Simulation summary

Task: estimate the harmonic transition-state theory on RPBE//rev-vdW-DF2 result for the reaction SiIN(CH3)2* → N(CH3)2* + SiI* on Si/Ti-terminated C54-TiSi2(131) (axes a < b < c) (remark: the barrier may be far too high, as the path may not begin at the reactant's lowest pose).
Answer: log₁₀(k_−1/s⁻¹), reverse step, per site with θ = 1 for each reacting adsorbate, T = 300 °C -1.1

Q: What does r²SCAN+rVV10//rev-vdW-DF2 give for the reaction HfCp2(NH)Cl2* → HfCp2(NH)Cl* + Cl* on Hf/N-terminated HfN(100) (remark: the same calculation in rev-vdW-DF2 missed its lab check; the saddle has no imaginary mode on a rigid slab)?
A: The forward activation barrier from the adsorbed reactant is 0.07 eV.

Task: estimate the LDA result for antipolar orthorhombic (Pbca) Hf0.5Zr0.5O2 with Sr on 6.25% of the cation sites and compensating vacancies on 3.12% of the O sites (clamped to the polar phase's (001) plane at -2% biaxial strain, in its own lowest orientation, one quasi-random Hf15Zr15Sr2O62 cell) (remark: not checked against measurements).
Answer: min(apc, bpc, cpc) 4.902 Å, bpc (apc ≤ bpc ≤ cpc) 5.115 Å and pseudocubic long-axis length 5.231 Å

Task: estimate the ωB97X-D3(BJ) result for gaseous Fe(CO)3(py)⁺ (quartet, cation of: tricarbonyl(pyridine)iron) (remark: a ground state's spin is unsure).
Answer: central atom–ligand distance d(Fe–C) 2.003 Å, Fe–N separation 2.056 Å, narrowest C–Fe–C angle 108 degrees, largest angle subtended at Fe by two C atoms 109 degrees, smallest ∠(C–Fe–N) 110 degrees and ∠(C–Fe–N)_max 111 degrees

Q: What does r²SCAN+rVV10 on rev-vdW-DF2 geometries give for an ordered monolayer of the thiol C2H6S (R-SH → RS* + ½ H2, R = ethyl) on pristine NiAl(110) (areal density 3.46 nm⁻², 2-molecule supercell) (remark: this kind of calculation missed its lab check; such changes were mostly too negative)?
A: The work-function modification Δϕ due to the coating is -1.70 eV.

Q: What does HSE06 give for near-interface W_Ga plus F in an a-HfO2/a-InGaZnO4 stack (2.8 Å from interface 1 on the amorphous InGaZnO4 side) (remark: one site in one model; a lower state of another sort isn't counted; its depth differs with its charge; not checked against measurements)?
A: The binding energy with respect to atomic F (positive = exothermic binding) at EF = EV of amorphous InGaZnO4 is 1.40 eV, the E_bind of F (isolated-atom reference, positive = stable against loss of the atom), EF at mid-gap of amorphous InGaZnO4 is 2.72 eV and the energy gain on capture of a free F atom (positive if bound), Fermi level at the a-InGaZnO4 conduction band minimum is 4.03 eV.

Q: What does LAK with a full core hole on r²SCAN geometries give for an O atom (neighbours Zn at 2.01 Å (which has 4 O), In at 2.03 Å (4 O), In at 2.17 Å (6 O), In at 2.23 Å (6 O); 3.92 Å from the defect) at an O vacancy (charge +2; the missing O was bonded to 3 In and 1 Zn; nearest metals In at 2.3 Å, Zn at 2.4 Å, In at 2.7 Å, In at 2.8 Å and In at 3.0 Å) in amorphous indium zinc oxide with an atomic In:Zn ratio of 2:1 (remark: such values missed their lab check; a learned potential made the glass; includes a lasting rearrangement of the glass)?
A: The O K-edge NEXAFS onset shift referenced to the same atom without the defect is 0.17 eV and the change in oxygen K-edge X-ray absorption centroid energy from that of the same atom without the defect is 0.02 eV.

Task: estimate the r²SCAN + one-dimensional multiphonon theory with HSE06 coupling result for N on O's site next to interstitial H in InGaZnO4 [P2/m] (with its cations ordered, on the O site with 2 Ga + 2 Zn neighbours at a mean 2.03 Å, net spin 1 μB at charge +1 and 0 μB at charge 0, in a metastable form at charge 0) (remark: one charge is never the lowest (negative U); the pair isn't bound at some charges; from an extrapolated curve; near or past the s-wave limit, so it only shows fast capture; depends on where the coupling is taken; such values missed their lab check badly, and real capture can be far faster).
Answer: σp(T = 300 K) for direct multiphonon capture of a hole at a defect of charge 0 2.9e-14 cm²

Task: estimate the r²SCAN on r²SCAN+rVV10 geometries result for a surface Ir atom (bonded to 9 Ir, and to F of the adsorbate; 1.2 Å below the adsorbate-free surface's top heavy atom; one of 2 alike) beside intact adsorbed TiF4 on Ir(111) with one fcc-bound O atom per four top-layer Ir atoms (2×2 periodicity) (areal coverage of 0.98 per square nanometer) (remark: partly dissociated, with a bond stretched by over 18%; a bond of the surface opens).
Answer: ground-state Bader charge of Ir 0.23 e, Bader charge of Ir with the core hole (hole charge included) 0.05 e and highest minus lowest initial-state Ir 4f7/2 core-level shift (CLS) among like atoms 0.18 eV

Q: What does HSE06 give for Sb on N's site in wurtzite AlN [P63mc] (charge +2, spin 1, about Cs symmetry, nucleus: Al with 3 N at 1.85 to 1.86 Å and 1 Sb at 2.44 Å, 2.44 Å from the atom with the most spin) (remark: the isotropic part lacks core polarization)?
A: The aluminum-27 A-tensor principal value closest to zero is -3.87 MHz, the principal ²⁷Al hyperfine coupling of second-largest magnitude is -8.66 MHz and the largest-magnitude principal component of A(²⁷Al) is -8.98 MHz.

Q: What does RPBE//r²SCAN+rVV10 give for the reaction O-W(NtBu)2(NMe2)* + NH2 → O-W(NtBu)2(NMeCH2)* + NH3 (hydrogen abstraction by a radical; following O-H* + W(NtBu)2(NMe2)2 → O-W(NtBu)2(NMe2)* + HNMe2; the grafted W is bonded to one O of the surface) on (101)-oriented alpha-cristobalite SiO2 with a silanol number of 4.9 OH/nm2 (all single silanols) (computational cell spanning 1.63 nm^2) (remark: not checked against measurements; depends by tenths of an eV on whether the radical is hydrogen-bonded; depends on whether the radical takes a hydrogen bond)?
A: The activation energy Ea measured from the adsorbed state is -0.06 eV, the ΔETS (vs. separated reactants) is 0.01 eV, the reverse barrier height measured from the adsorbed product state is 0.80 eV and the overall energy barrier including desorption (largest rise from any state to a subsequent one) is 0.07 eV.

Task: estimate the r²SCAN result for an O atom (bonded to 1 In and 2 Ga; 3.93 Å from the defect) at interstitial H (charge -1; as a hydroxyl; nearest metals Ga at 2.4 Å, In at 2.6 Å, Ga at 2.7 Å, Ga at 2.8 Å and Ga at 3.1 Å) in amorphous indium gallium oxide with an atomic In:Ga ratio of 1:2 (remark: not checked against measurements; a learned potential made the glass; metals trap two of the electrons, and in HSE06 such forms are almost never as stable as charge +1; includes a lasting rearrangement of the glass; without the cell's charged background, about 0.2 eV higher per unit of positive charge; with the core hole its sign may differ).
Answer: initial-state O 1s binding energy relative to the average for oxygen in the defect-free film 0.30 eV and initial-state O 1s core-level shift (CLS) from the same atom's binding energy in the pristine structure 0.00 eV

Task: estimate the r²SCAN result for an O atom (bonded to 4 Zn; 3.26 Å from the defect) at interstitial H (charge -1; as H on metal; nearest metals Zn at 1.7 Å, Zn at 1.7 Å, Ga at 2.9 Å, Zn at 3.2 Å and Zn at 3.2 Å) in amorphous gallium zinc oxide with an atomic Ga:Zn ratio of 1:5 (remark: not checked against measurements; a learned potential made the glass; usually not the lowest form at this charge; without the cell's charged background, about 0.2 eV higher per unit of positive charge; with the core hole its sign may differ).
Answer: initial-state O 1s binding energy relative to the average for oxygen in the defect-free film 0.12 eV and initial-state O 1s core-level shift (CLS) from the same atom's binding energy in the pristine structure -0.22 eV

Task: estimate the TASK on r²SCAN geometries result for the P-4m2 phase of Si3Ge with indium substituted for 3.12% of its germanium atoms (3.8×10²⁰ dopants per cm³) (chemically ordered alloy, periodic neutral impurities, r2SCAN lattice of the undoped host, spin-orbit coupling neglected) (remark: not checked against measurements).
Answer: folding-corrected band slope dE/dk at the Fermi surface relative to the undoped band's 0.93, unfolded spectral weight at the Fermi wave vector kF 78 %, indium admixture in the band at the Fermi energy 7.0 % and host band weight on the substitution site before doping (at the Fermi surface) 1.1 %

Q: What does HSE06 give for Mg on C's site next to Sn on C's site in C [Fd-3m] (in its lowest form at each charge)?
A: The lowest principal elastic dipole moment at charge -1 and EF = Ev (positive sign: defect expands the lattice) is 29.2 eV, the elastic dipole P_mid (intermediate eigenvalue, positive for outward expansion of the crystal), charge -1, EF = VBM is 73.4 eV and the most positive principal value of the elastic dipole tensor for charge state -1, Fermi level pinned at the VBM (positive for an expansive defect) is 107.5 eV.

Q: What does RPBE ΔSCF on r²SCAN+rVV10 geometries give for an O atom (bonded to Mo, and to Ta of the surface) of intact adsorbed MoOCl4 on distorted cubic TaN(100) without adsorbates (areal coverage of 0.65 per square nanometer) (remark: not checked against measurements; the thin slab distorts; the surface is metastable, as it has a lower form; partly dissociated, with a bond stretched by over 18%; the slab is probably too thin, so it may be 0.4 eV off; at best metastable, as a reacted form is lower)?
A: The ΔBE(O 1s) vs. O bonded to Mo in MoOCl4(g) (adsorbate-free surface work function Φ added) is -5.94 eV.

Task: estimate the HSE06 result for Sb substituting for Hf in ZrHfO4 [Pc] (total spin moment of 1 μB in the 0 charge state and 0 μB in the -1 charge state) (remark: one charge is never the lowest (negative U); such barriers missed their lab check, and real ones can be far lower).
Answer: classical barrier for electron capture at charge state 0 (configuration-coordinate diagram) 0.55 eV and electron capture barrier from Marcus theory (initial charge state 0) 0.52 eV

Q: What does RPBE//rev-vdW-DF2 give for the reaction Al(C2H5)2(Cp)* → Al(C2H5)2* + (Cp)* on Al/Ru-terminated RuAl(110) (remark: this method puts whole depositions too far uphill; an adsorbate's ring lies on the surface, and has nearly left its metal)?
A: The ΔE_rxn (species adsorbed separately) is -0.64 eV.

Q: What does r²SCAN give for an In atom (bonded to 6 O; 3.47 Å from the defect) at an O vacancy (charge +2; the missing O was bonded to 4 Zn; nearest metals Zn at 2.0 Å, Zn at 2.1 Å, Zn at 2.3 Å, Zn at 2.5 Å and Zn at 3.3 Å) in amorphous indium zinc oxide with an atomic In:Zn ratio of 1:5 (remark: such values missed their lab check, which had only other elements; a learned potential made the glass; includes a lasting rearrangement of the glass; the sign means little, as η is near 1)?
A: The ¹¹⁵In NQCC (C_Q) is 213 MHz and the η (EFG) is 0.95.

Task: estimate the RPBE ΔSCF on r²SCAN+rVV10 geometries result for a C atom (in C2H6N; bonded to 3 H and N; C-N 1.47 Å) of reacted Ta(NMe2)5 (split into C8H24N4Ta (on Mo and O) and C2H6N (on Mo)) on 0.5 ML O(3-fold hollow)/Mo(110)-(2×1) (areal coverage of 0.89 per square nanometer) (remark: not checked against measurements; other products may be lower).
Answer: C 1s XPS chemical shift vs. C bonded to 3 H and N in gas-phase Ta[N(CH3)2]5 (adsorbate-free surface work function added) -0.47 eV

Q: What does HSE06 give for vanadium (V, which isn't a vacancy) on Hf's site in monoclinic HfO2 [P21/c] (charge 0, spin 1/2, about C1 symmetry, nucleus: Hf with 7 O at 2.03 to 2.26 Å, 3.19 Å from the atom with the most spin) (remark: hardly checked against measurements for such a metal; the isotropic part lacks core polarization)?
A: The principal component of A(¹⁷⁷Hf) with the smallest absolute value is 8.13 MHz, the intermediate-magnitude principal value of the ¹⁷⁷Hf hyperfine tensor is 8.63 MHz and the hafnium-177 hyperfine interaction tensor eigenvalue farthest from zero is 9.60 MHz.

Task: estimate the binary-encounter-Bethe (BEB) theory on G0W0 levels//ωB97X-D3(BJ) result for gaseous Sb(vinyl)3 (name: trivinylantimony) (remark: not checked against measurements).
Answer: 10 eV total electron ionisation (EI) cross-section 0.341 Å², 12 eV total electron ionisation (EI) cross-section 1.81 Å², 15 eV total electron ionisation (EI) cross-section 4.48 Å², 20 eV total electron ionisation (EI) cross-section 9.20 Å², 30 eV total electron ionisation (EI) cross-section 15.7 Å² and 50 eV total electron ionisation (EI) cross-section 20.4 Å²

Q: What does r²SCAN+rVV10 give for the band of the scissor of PH2 bonded to Si (one mode per cell) at the reacting site after the step PH3(g) → PH2* + H* (at the two atoms of one dimer (bare Si and bare Si)) on adsorbate-free Si0.75Ge0.25(001)-2×1 (slab model with a cell area of 2.4 nm²) (remark: the product may have lower forms)?
A: The vibrational frequency in the harmonic approximation is 1074 cm⁻¹ and the vibrational wavenumber in the harmonic approximation with hydrogen exchanged for deuterium is 771 cm⁻¹.

Q: What does PBEsol on rescaled r²SCAN geometries give for Cl trapped at a vacancy of Ti in TiB2 [P6/mmm] (remark: not checked against measurements)?
A: The base-10 logarithm of the number of vacancies per host atom needed to bind half of the chlorine atoms at 100 °C is -96.8, the base-10 logarithm of the number of vacancies per host atom needed to bind half of the chlorine atoms at 400 °C is -54.3 and the base-10 logarithm of the number of vacancies per host atom needed to bind half of the chlorine atoms at 800 °C is -34.6.